First-principles data

At the r²SCAN level, Ti5Zn3 in P4/mmm shows a shortest Ti–Zn distance of 2.75 Å.